* Bi$_{2}$GeTe$_{4}$ [R-3m]: HSE06+D3 net magnetization 0.00 μ_B/atom
* NiVTe$_{2}$ [Pmna]: DFT (r2SCAN) net magnetization 0.00 μ_B/atom
* Zn$_{2}$GaO$_{2}$N [Cmc2$_{1}$]: DFT (r2SCAN) net magnetization 0.00 μ_B/atom
* Sr2ZrNb4O9 [P4/mmm]: DFT (r2SCAN) net magnetization 0.00 μ_B/atom